Computed values

orthorhombic Cd4SeTe3 (space group Amm2, no. 38) by DFT-PBEsol → electron effective mass m* 0.04 m0
CdGa2GeN4 (space group I-42m) by rSCAN → electron effective mass m* 0.15 m0
cubic Ba3SiS5 (space group P-43m, no. 215) by PBEsol+D4 → electron effective mass m* 0.65 m0
InAl2As3 (space group Cm) by DFT-PBEsol → electron effective mass m* 0.07 m0
epsilon-indium monoselenide (space group P-6m2, no. 187) by GLLB-SC → electron effective mass m* 0.12 m0; vs experimental value: InSe (phase not stated): electron mass 0.143 m_e
MgCN2 (space group R-3m) by mBJ → electron effective mass m* 0.99 m0
rhombohedral Mg2SeI2 (space group R-3m, no. 166), ultrathin sheet, 2L by HSE06+D3 → electron effective mass m* 0.30 m0
monoclinic Sr2SnS3 (space group C2/c, no. 15) by DFT-PBEsol (remark: doubtful) → electron effective mass m* 0.58 m0